DFT results

HgSnNP (P3m1), (11-20) surface, 5.9 Å film by PBEsol (remark: doubtful: it includes the strain energy of another functional's geometry) → surface energy per unit area 0.7 J/m^2
CuTe2Br, ultrathin sheet by PBE → mean nearest-neighbour (NN) spacing 2.520 angstrom, thickness between the outermost atoms 3.080 angstrom, b-axis lattice constant 8.275 angstrom, average nearest-neighbor distance around Br (CN = 2) 2.471 angstrom